DFT results

Formula  Case  Theory  Remark  NQCC C_Q for Ga-71 [MHz]
reduced-density amorphous InGaZnO$_{4}$ (ρ = 5.53 g cm⁻³)  Ga atom (bonded to 4 O at 1.83 to 1.90 Å) (the lower in coupling of 2 such), quenched, defect-free, sample ID 5  LAK on r2SCAN geometries  such values missed their lab check; a learned potential made the glass  -15.5
amorphous indium gallium zinc oxide with an atomic ratio of In:Ga:Zn = 1:1:2  Ga atom (bonded to 4 O; 3.76 Å from the defect) at an O vacancy (charge 0; the missing O was bonded to 1 In, 1 Ga and 2 Zn; nearest metals Zn at 1.8 Å, Ga at 2.1 Å, In at 2.5 Å, Zn at 2.6 Å and Zn at 2.9 Å)  LAK on r2SCAN geometries  such values missed their lab check; a learned potential made the glass  -11.9